Simulation summary

crystal	space group	case	functional	remark	result
hafnium monocarbide	No. 225	neutral Hf monovacancy, rich limits set by the pure elements or spontaneous vacancies, ignoring other compounds	PBEsol on r2SCAN geometries	not checked against measurements; the vacancy reconstructs	formation energy under Hf-rich conditions 8.21 eV; formation energy under C-rich conditions 7.00 eV
O adatom on Si-terminated NbSi2(10-12) at an Si precoverage of 13.7 nm⁻²	-	1.53 nm² cell	optB88-vdW//rev-vdW-DF2	the same calculation in rev-vdW-DF2 missed its lab check on clean surfaces; the layer has a lower arrangement that the search missed	formation energy relative to H2O(g) and H2(g) -1.42 eV
HCO adsorbed on F-precovered Ru(0001) with 11.8 F atoms per nm²	-	1.02 nm² cell	rev-vdW-DF2	this method missed its lab check on clean surfaces	formation energy relative to CH4(g), H2O(g) and H2(g) 2.06 eV
atomic Si adsorbed on Si-terminated Mo3Si(110) precovered with 8.9 Si per nm²	-	1.35 nm² cell	rev-vdW-DF2	this method missed its lab check on clean surfaces	formation energy relative to SiH4(g) and H2(g) -0.22 eV; ΔE_ads relative to the clean surface (positive = weaker adsorption) 0.36 eV
Rh(C2H4) on the (100) surface of rhodium	-	-	RPBE//rev-vdW-DF2	the same calculation in rev-vdW-DF2 missed its lab check	formation energy referenced to solid Rh and gas-phase CH4 and H2 2.11 eV
O vacancy near where SiO2 meets the (1-100) face of 4H-SiC	-	4.4 Å into the amorphous SiO2 from interface 1, at a site bonded to 2 Si, Fermi level at the VBM of 4H-SiC, against O2 molecules	HSE06	one site in one model; not checked against measurements	formation energy for a defect charge of +2 3.78 eV; formation energy for a defect charge of +1 4.97 eV; formation energy for a defect charge of 0 5.00 eV
substitutional F at the O site in amorphous InGaZnO4 quenched at 270 K/ps	-	at an O site originally bonded to Ga at 1.90 Å, Ga at 2.04 Å, In at 2.12 Å, In at 2.30 Å, Fermi level at the conduction band minimum, against ½F2 and ½O2	HSE06	a learned potential made the glass; not checked against measurements; one site in one model; includes a lasting rearrangement of the glass	energy of formation for charge state +1 -0.94 eV
an N vacancy near the interface of Al2SiO5 on GaN(0001)	-	6.1 Å into the GaN from interface 2, the N face, (000-1), of GaN against Al2SiO5, at a site bonded to 4 Ga, Fermi level at the VBM of GaN, against N2 molecules	r2SCAN	one site in one model; not converged with the cell's size; an unsure charge correction; not checked against measurements	formation energy for a defect charge of +3 0.92 eV
V_O near the interfaces of a Hf0.5Zr0.5O2/SiO2 bilayer on Si(001)	-	0.1 Å into the amorphous Hf0.5Zr0.5O2 from interface 2, the first interface of SiO2 with Hf0.5Zr0.5O2, at a site bonded to 1 Si + 2 Zr, Fermi level at the VBM of Si, against O2 molecules	r2SCAN	one site in one model; not converged with the cell's size; not checked against measurements	formation energy for a defect charge of 0 5.64 eV; formation energy for a defect charge of -1 6.58 eV
Al(CH3CH(CH2)CH3)(CH2CHCH2) adsorbed on Al-terminated Ni2Al3(10-11)	-	-	optB88-vdW//rev-vdW-DF2	the same calculation in rev-vdW-DF2 missed its lab check	formation energy referenced to solid Al and gas-phase CH4 and H2 3.71 eV
atomic H adsorbed on Si-terminated tetragonal WSi2(112) precovered with 9.6 Cl per nm²	-	1.24 nm² cell	r2SCAN+rVV10//rev-vdW-DF2	the same calculation in rev-vdW-DF2 missed its lab check on clean surfaces; the surface itself rearranges; the layer rearranges into a lower form than its reference; the search may have missed a lower arrangement of the layer; may include a further rebuilding of the surface	reaction energy of formation from gaseous H2 -0.20 eV; ΔE_ads relative to the clean surface (positive = weaker adsorption) 0.49 eV
H(ads) on Al3Sc(111) with mixed Al–Sc termination and 6.9 Sc(ads) per nm² already present	-	1.16 nm² cell	rev-vdW-DF2	this method missed its lab check on clean surfaces; the program warned about an electronic state	reaction energy of formation from gaseous H2 -1.13 eV; ΔE_ads relative to the clean surface (positive = weaker adsorption) -0.69 eV